{"formula": "bare (100) face of copper", "case": "aniline adsorbed, surface cell area 1.01 nm², p = 10 Pa", "xc": "transition-state theory on rev-vdW-DF2//r²SCAN+rVV10", "remark": "this method missed its lab check on desorption", "log10 of the equilibrium fractional coverage by the intact molecule, ignoring reactions (250 °C)": -4.8}
{"formula": "a-SiO₂ with an OH site density of 4.1 sites/nm²", "case": "(dimethylamino)trimethylsilane adsorbed, surface cell area 1.45 nm², p = 10 Pa", "xc": "transition-state theory on HSE06-D3(BJ)//r²SCAN+rVV10", "remark": "not checked against measurements; one patch of a glass that a learned potential made; the slab has a lower form", "log10 of the equilibrium fractional coverage by the intact molecule, ignoring reactions (250 °C)": -3.6}
{"formula": "a-HfO₂ with an OH site density of 6.7 sites/nm²", "case": "MoO2Cl2 adsorbed on a full inhibitor layer of 3-hexyne (bound by hexyne + H* → C6H11*; 2.5 per nm²), surface cell area 1.19 nm², p = 10 Pa", "xc": "transition-state theory on optB88-vdW//r²SCAN+rVV10", "remark": "not checked against measurements; one patch of a glass that a learned potential made; with estimated vibrations", "log10 of the equilibrium fractional coverage by the intact molecule, ignoring reactions (400 °C)": -9.6}
{"formula": "pristine TiN(100)", "case": "MoO2Cl2 adsorbed on a full inhibitor layer of thiophene (bound by thiophene → C4H3S* + ½ H2; 3.9 per nm²), surface cell area 1.78 nm², p = 10 Pa", "xc": "transition-state theory on optB88-vdW//r²SCAN+rVV10", "remark": "not checked against measurements; its electronic state is in doubt; with estimated vibrations", "log10 of the equilibrium fractional coverage by the intact molecule, ignoring reactions (400 °C)": -3.5}
{"formula": "bare Mo(110)", "case": "1-hexyne adsorbed, 1.12 nm² cell, gas at 10 Pa", "xc": "transition-state theory on optB88-vdW//r²SCAN+rVV10", "remark": "not checked against measurements", "log10 of the equilibrium fractional coverage by the intact molecule, ignoring reactions (250 °C)": 0.0}
{"formula": "a-Al₂O₃ with an OH site density of 7.2 sites/nm²", "case": "dicarbonyl(methylcyclopentadienyl)(nitrosyl)molybdenum adsorbed on a full inhibitor layer of acetic acid (bound by AcOH + OH* → C2H3O2* + H2O; 5.4 per nm²), surface cell area 1.11 nm², p = 10 Pa", "xc": "transition-state theory on rev-vdW-DF2//r²SCAN+rVV10", "remark": "not checked against measurements; one patch of a glass that a learned potential made; the reference layer relaxed to a lower form; the slab has a lower form; with estimated vibrations", "log10 of the equilibrium fractional coverage by the intact molecule, ignoring reactions (250 °C)": -9.8}
{"formula": "amorphous Si3N4 with 4.3 NH2 and 4.3 NH per nm²", "case": "B2H6 adsorbed, 1.16 nm² cell, gas at 10 Pa", "xc": "transition-state theory on optB88-vdW//r²SCAN+rVV10", "remark": "not checked against measurements; one patch of a glass that a learned potential made; the slab has a lower form", "log10 of the equilibrium fractional coverage by the intact molecule, ignoring reactions (250 °C)": -6.5}
{"formula": "a-Ta₂O₅ with an OH site density of 4.7 sites/nm²", "case": "tetraisopropoxohafnium adsorbed, surface cell area 1.27 nm², p = 10 Pa", "xc": "transition-state theory on r²SCAN+rVV10", "remark": "not checked against measurements; one patch of a glass that a learned potential made; the adsorbed molecule has a nearly broken bond; the slab has a lower form", "log10 of the equilibrium fractional coverage by the intact molecule, ignoring reactions (250 °C)": 0.0}
{"formula": "bare (110) face of tungsten", "case": "MoOF4 adsorbed on a full inhibitor layer of acetic acid (bound by AcOH → C2H3O2* + ½ H2; 7.4 per nm²), surface cell area 1.48 nm², p = 10 Pa", "xc": "transition-state theory on r²SCAN+rVV10", "remark": "not checked against measurements; each molecule is taken to wait as the bound ion; the adsorbed precursor is ionized, so this holds only at about one per cell; with estimated vibrations", "log10 of the equilibrium fractional coverage by the intact molecule, ignoring reactions (400 °C)": -1.6}
{"formula": "bare (0001) face of ruthenium", "case": "MoCl5 adsorbed on a full inhibitor layer of 3-hexyne (bound by hexyne → C6H9* + ½ H2; 3.2 per nm²), less one molecule per cell,, surface cell area 1.57 nm², p = 10 Pa", "xc": "transition-state theory on rev-vdW-DF2//r²SCAN+rVV10", "remark": "not checked against measurements; its electronic state is in doubt; with estimated vibrations", "log10 of the equilibrium fractional coverage by the intact molecule, ignoring reactions (400 °C)": 0.0}